{"compound": "freestanding (101)-oriented HfO2 thin film 8 cation layers thick, cut from the ferroelectric orthorhombic Pca2_1 phase", "system": "polar axis [001], adsorbed species: NH2⁻ (positive face) and H⁺ (negative face), 1 each per 36 Å²", "method": "HSE06 on r²SCAN+rVV10 geometries", "remark": "not checked against measurements; the bare film is only metastable; sensitive to the arrangement of H", "IP − IP_bare (each from the bulk valence band edge and averaged over both faces) [eV]": -0.48}
{"compound": "a free-standing (110) film of 4 cation layers cut from non-polar orthorhombic (Pbcn) Hf0.5Zr0.5O2", "system": "indexed on a 5.0 × 5.7 × 5.2 Å cell, Hf and Zr in alternate planes, with 2 H2O taken up on each face per 39 Å² cell", "method": "one-shot HSE06 on r²SCAN+rVV10 orbitals and geometries", "remark": "not checked against measurements; sensitive to the arrangement of H", "IP − IP_bare (each from the bulk valence band edge and averaged over both faces) [eV]": 0.49}